RPBE on r2SCAN geometries run on Ti3SiC2 (P63/mmc), interstitial Mn (remark: not checked against measurements) finished: Mn defect formation energy (reference: elemental bulk Mn) = 1.27 eV
HSE06 run on cubic Y2O3, Al–Si complex (AlY–SiY), charge 0, spin 1/2, on the Y site with 6 O at a mean 2.28 Å and the Y site with 6 O at a mean 2.28 Å, about C1 symmetry, nucleus: O with 1 Si at 1.66 Å and 3 Y at 2.47 to 2.79 Å, 2.72 Å from the atom with the most spin (remark: this charge is never the stable one) finished: integrated p spin density inside the atomic PAW sphere = 0.008 electrons
rev-vdW-DF2 run on Ni(CH2CHCH2)Cp adsorbed on Ni/Si-terminated NiSi(111) precovered with 1.9 (Cp) per nm², 1.54 nm² cell finished: shortest Ni–Si bond length between adsorbate and surface = 2.31 Å, shortest C–Si bond length between adsorbate and surface = 1.94 Å, maximum Ni–C bond distance in the adsorbate = 2.25 Å, longest intra-adsorbate C-C bond length = 1.50 Å
ωB97X-D3(BJ) run on transition state of the gas-phase reaction MoCp2 + SiH3NHSiH3 → MoH(N(SiH3)2)Cp2, singlet path; second reactant: a molecular model of an imide bridge; surface modeled: silicon nitride finished: magnitude of the imaginary wavenumber = 1136 1/cm, length of the additional Mo-Si bond between the two reactants = 3.09 Å, Mo-Si Mayer bond order (extra bond between the reactants) = 0.15, sum of Hirshfeld atomic charges Σq over the fragment from reactant 1 = 0.24 e
PBEsol on HSE06 geometries run on wurtzite GaN (P63mc), Fe on Ga's site next to interstitial N, charge 0, spin 2, about Cs symmetry, nucleus: N with 3 Ga at 1.92 to 1.95 Å and 1 Fe at 1.99 Å, 1.99 Å from the atom with the most spin, mean of 2 alike finished: ¹⁴N isotropic hyperfine coupling constant = 4.49 MHz, dipolar hyperfine coupling T of ¹⁴N (A∥ = A_iso + 2T) = 0.91 MHz, ¹⁴N nuclear quadrupole coupling constant = -0.55 MHz, local spin population from Voronoi analysis = 0.146 electrons
LC-ωPBE run on trivalent germanium center back-bonded to three silicon atoms near the SiO2/Si0.75Ge0.25(001) interface (relaxed Si0.75Ge0.25), 0.5 Å into the Si0.75Ge0.25 from interface 2, total charge 0, reaction: Ge• + HF → Ge-F + H (remark: one path at one site in one model; the released atom ends up bonded, not free; not checked against measurements) finished: ΔE‡ (forward) = 1.45 eV
r²SCAN run on Ta2C (P-3m1, No. 164), Ru interstitial (Ru_i) finished: Bader charge on Ru = -1.59 e
r2SCAN on HSE06 geometries run on beta-Si3N4 (P63/m), Ir on Si's site, charge -1, spin 1, about Cs symmetry, nucleus: Si with 4 N at 1.67 to 1.79 Å, 2.8 Å from the atom with the most spin (remark: the ground state is unsure) finished: local spin population from Voronoi analysis = 0.004 electrons
HSE06 run on hexagonal La2O3, Zr–H complex (Zr_La–H_i), in its lowest form at each charge (remark: not checked against measurements) finished: relaxation volume in charge state +2 with the Fermi level at the valence band maximum = 3.5 Å3, relaxation volume ΔV_rel of the +2 charge state, Fermi energy at the conduction band edge = 5.1 Å3, gradient of formation energy against tensile biaxial strain, (001) plane, charge +2, p-type limit (E_F at VBM) = 80 meV/%, lowest slope of formation energy vs. tensile strain among defect orientations, uniaxial stress along [100], charge +2, Fermi level at the valence band maximum = -23 meV/%, maximum strain derivative of the defect formation energy over orientations, uniaxial tension along [100], charge state +2, Fermi level at the VBM = 32 meV/%
rev-vdW-DF2//r2SCAN+rVV10 run on Si(111), with one H on each top Si atom, etch step (*Si)GeBr3 + Br2(g) → *SiBr + GeBr4(g) (Br2 breaking the last Ge-Si back bond), 1.15 nm² cell (remark: not checked against measurements) finished: reactant adsorption energy (negative if bound) = -0.44 eV, reaction energy ΔE_r (free reactants → free products) = -1.68 eV
transition-state theory with Eckart tunneling on PBE0-D3(BJ)//ωB97X-D3(BJ) run on the gas-phase ligand exchange HfH2(CH3O)2 + AlH3 → HfH3(CH3O) + AlH2(CH3O) (remark: not checked against measurements; in ωB97M-V at 300 °C it's limited by the products' separation, so only an upper bound; overstated, as the saddle lies below the reactants; the pair may be trapped as a complex) finished: base-10 logarithm of the limiting high-pressure rate constant k_∞ in cm³ molecule⁻¹ s⁻¹ at 100 °C = -19.1, base-10 logarithm of the limiting high-pressure rate constant k_∞ in cm³ molecule⁻¹ s⁻¹ at 200 °C = -16.9, base-10 logarithm of the limiting high-pressure rate constant k_∞ in cm³ molecule⁻¹ s⁻¹ at 300 °C = -15.4, base-10 logarithm of the limiting high-pressure rate constant k_∞ in cm³ molecule⁻¹ s⁻¹ at 400 °C = -14.4
rev-vdW-DF2 run on oxygen transfer to the surface (WOCl4* → WCl4* + O*) on tetragonal WSi2(112) with Si termination and an initial Si adatom density of 14.5 nm⁻², 1.24 nm² cell (remark: this method missed its lab check on clean surfaces' barriers; the surface itself rearranges; an adsorbed state may be short-lived; the layer rearranges into a lower form than its reference; the barrier may be too high, as the path starts above the reactants' lowest state; the saddle has no imaginary mode on a rigid slab; the search may have missed a lower arrangement of the layer; further bonds break past the saddle) finished: E_TS − E(separately adsorbed products) = 1.67 eV